First-principles data

Task: estimate the MS-PBEl result for AuFe₂Ni₃ [P4/mmm, No. 123].
Answer: electronic density of states near the Fermi level (within about 0.2 eV) 0.771 states/eV per atom, electron spin polarization in an energy window around EF -61.12 % and largest atomic spin magnetic moment 2.858 Bohr magnetons

Task: estimate the HSE03 result for HfNSc₂ [Immm, No. 71].
Answer: electronic density of states near the Fermi level (within about 0.2 eV) 0.573 states/eV per atom and mean carrier speed at the Fermi energy 3.330 10⁵ m/s

Task: estimate the LDA result for GeO₈Si₂Ti [Immm, No. 71] (biaxially strained by +1.6% in the (001) plane).
Answer: calculated VBM–CBM gap 1.5 eV

Q: What does GGA-PBEsol give for Na₂O₄RbSb [I4̄2m, No. 121]?
A: The polycrystalline shear modulus in the Voigt-Reuss-Hill approximation is 18.35 GPa, the Hill Young's modulus EH is 47.55 GPa, the C11 is 88.87 GPa, the C12 is 27.90 GPa and the C13 is 26.47 GPa.

Task: estimate the GGA-PBEsol result for Al₂Cu₃ [I4/mmm, No. 139] (keeping the Pd₃Al₂ lattice).
Answer: electronic density of states near the Fermi level (within about 0.2 eV) 0.223 states/eV per atom, unscreened plasma energy averaged over polarisation directions 7.122 eV, intraband plasma frequency ωp (E ∥ ab) 7.120 eV, c-axis Drude plasma frequency 7.128 eV, orientation-averaged ρλ product 11.38 10⁻¹⁶ Ω m² and (ρλ)_ab 11.17 10⁻¹⁶ Ω m²

Q: What does r²SCAN give for Sc3InAlN5 [I4mm]?
A: The directionally averaged hole effective mass (harmonic mean) is 0.379 m_e.

Task: estimate the r²SCAN result for CsLiZnS2 [I-4m2].
Answer: V/N 23 Å³ per atom

Task: estimate the MS1 result for AsAu₂Cs₄P [Amm2, No. 38].
Answer: directionally averaged hole effective mass (harmonic mean) 0.927 m_e

Task: estimate the LDA result for zinc-blende AlN (-0.5% [111] uniaxial strain).
Answer: E_strain 0.346 meV atom⁻¹ and uniaxial stress (tension positive) -2.192 GPa

Task: estimate the r2SCAN+SOC result for CHfN₃Ti₃ [P4mm, No. 99].
Answer: electronic density of states near the Fermi level (within about 0.2 eV) 0.342 states/eV per atom

Task: estimate the HSE result for GeLi₂O₃ [P2₁2₁2₁, No. 19].
Answer: formation energy per atom -1.9 eV atom⁻¹

Q: What does GGA-PBEsol give for ScTi₅W₂Zn₄ [I4/mmm, No. 139]?
A: The K0 is 130 GPa.